Pt_Ru in a-Ru80P20, mean across local environments, one per site | RPBE on r2SCAN geometries (remark: the same calculation in r2SCAN missed its lab check; a learned potential made the glass; sites were chosen for an easy hop of the host's atom) | E_a(vacancy hop) − E_a(Ru self-hop), from barrier difference minus vacancy binding: -0.22 eV
Ag_Ru in a-Ru72B28, mean across local environments, one per site | RPBE on r2SCAN geometries (remark: the same calculation in r2SCAN missed its lab check; a learned potential made the glass; some hops differ from the host atom's; only 2 sites gave a value; sites were chosen for an easy hop of the host's atom) | E_a(vacancy hop) − E_a(Ru self-hop), from barrier difference minus vacancy binding: -0.87 eV
Ge on Ru's site in amorphous Ru50Ti50, mean over sites | PBEsol on r2SCAN geometries (remark: the same calculation in r2SCAN missed its lab check; a learned potential made the glass; sites were chosen for an easy hop of the host's atom) | E_a(vacancy hop) − E_a(Ru self-hop), from barrier difference minus vacancy binding: -0.27 eV
Ag_Ru in a-Ru50Zr50, mean across local environments, one per site | RPBE on r2SCAN geometries (remark: the same calculation in r2SCAN missed its lab check; a learned potential made the glass; sites were chosen for an easy hop of the host's atom) | E_a(vacancy hop) − E_a(Ru self-hop), from barrier difference minus vacancy binding: -0.34 eV
Hf on Ru's site in amorphous Ru50Zr50, mean over sites | PBEsol on r2SCAN geometries (remark: the same calculation in r2SCAN missed its lab check; a learned potential made the glass; some hops differ from the host atom's; only 2 sites gave a value; sites were chosen for an easy hop of the host's atom) | E_a(vacancy hop) − E_a(Ru self-hop), from barrier difference minus vacancy binding: -0.02 eV